First-principles data

Within r²SCAN, Ga₃AlN₂As₂ [Pm] is found to have a density of states N(E) averaged over approximately EF ± 0.2 eV of 0.106 states/eV per atom.

Within PBEsol, VRu3 [Imm2] is found to have a density of states N(E) averaged over approximately EF ± 0.2 eV of 0.799 states/eV per atom and a ⟨vF⟩ of 4.061 10⁵ m/s.

Within vdW-DF-cx, B2 VRu [Pm-3m] (at 12 GPa) is found to have a density of states N(E) averaged over approximately EF ± 0.2 eV of 1.536 states/eV per atom and a ⟨vF⟩ of 3.228 10⁵ m/s.

Within WC, Pb₂MgZnSe₄ [Pmmm] is found to have a density of states N(E) averaged over approximately EF ± 0.2 eV of 0.164 states/eV per atom.

Within PBEsol, Co5Ni [Cmmm] (+0.8% uniaxial strain along [100]) is found to have a density of states N(E) averaged over approximately EF ± 0.2 eV of 1.107 states/eV per atom, an electron spin polarization in an energy window around EF of -72.85 %, a largest atomic spin magnetic moment of 1.682 Bohr magnetons, a strain energy of 0.400 meV per atom and a uniaxial stress σ (positive in tension) of 1.468 GPa.

Zr₂Mn₃In [R-3m] (under 5 GPa pressure) was studied in optPBE-vdW, where its density of states N(E) averaged over approximately EF ± 0.2 eV equals 1.116 states/eV per atom.

Sc5Co4Ga [P4/mmm] (+2.4% uniaxial strain along [100]) was studied in PBEsol, where its density of states N(E) averaged over approximately EF ± 0.2 eV equals 0.529 states/eV per atom, its electron spin polarization in an energy window around EF equals 8.97 %, its largest atomic spin magnetic moment equals 0.357 Bohr magnetons, its strain energy equals 3.324 meV per atom and its uniaxial stress σ (positive in tension) equals 3.033 GPa.

SrAl2SnO6 [P4/mmm] was studied in PBEsol, where its density of states N(E) averaged over approximately EF ± 0.2 eV equals 0.261 states/eV per atom.

Within r2SCAN+rVV10, MnPt2PdCo2 [P4mm] is found to have a density of states N(E) averaged over approximately EF ± 0.2 eV of 0.756 states/eV per atom, an electron spin polarization in an energy window around EF of -62.24 % and a largest atomic spin magnetic moment of 3.762 Bohr magnetons.

Within PBEsol, Mn₅Fe [Cm] (-0.8% (100) biaxial strain) is found to have a density of states N(E) averaged over approximately EF ± 0.2 eV of 1.190 states/eV per atom, a strain energy of 2.349 meV per atom and a mean biaxial stress (tension positive) of -4.749 GPa.

Within PBEsol, BaGaSiF [P4/nmm] is found to have a density of states N(E) averaged over approximately EF ± 0.2 eV of 0.139 states/eV per atom.

Within LDA, Cd₂SnZnO₄ [Imm2] (remark: doubtful: it relaxed to a cell whose proportions differ from the given one's by over 8%) is found to have a density of states N(E) averaged over approximately EF ± 0.2 eV of 0.074 states/eV per atom.

Within PBEsol, ZnY₂Pd₃ [P4/mmm] (remark: doubtful: the k-mesh, or the interpolation on it, may be too coarse) is found to have a density of states N(E) averaged over approximately EF ± 0.2 eV of 0.493 states/eV per atom.

Within PBEsol+SOC, TiNiCo₂ [P4/mmm] (under 2.5 GPa pressure) is found to have a density of states N(E) averaged over approximately EF ± 0.2 eV of 0.980 states/eV per atom, a largest atomic spin magnetic moment of 0.845 Bohr magnetons and a maximum magnitude of the site-projected orbital moment of 0.046 Bohr magnetons.

Within r2SCAN+D3(BJ), VPtSe₃Te [Cm] (+3% (100) biaxial strain) (remark: doubtful: the average over energy may be far from the value at the Fermi level itself, and can even change the other way) is found to have a density of states N(E) averaged over approximately EF ± 0.2 eV of 0.371 states/eV per atom and an electron spin polarization in an energy window around EF of 56.65 %.

Mo₃Ru₂Ni [P-6m2] was studied in HSE06, where its density of states N(E) averaged over approximately EF ± 0.2 eV equals 0.594 states/eV per atom, its Hill-averaged shear modulus GH equals 111.5 GPa, its Young's modulus (Voigt–Reuss–Hill average) equals 296.4 GPa, its elastic stiffness coefficient c11 equals 443.1 GPa, its elastic stiffness coefficient c12 equals 262.9 GPa and its elastic stiffness coefficient c13 equals 168.4 GPa.